First-principles data

With rev-vdW-DF2 with HSE06 band edges, we obtain for the Zn interstitial in GeSi3 in No. 115 (ordered structure, atoms exchanged with the bulk elements) (remark: a lower state may be missing; not checked against measurements) a formation energy with the Fermi level at midgap of 2.19 eV and an equilibrium charge state for a mid-gap Fermi level of 0.00 e.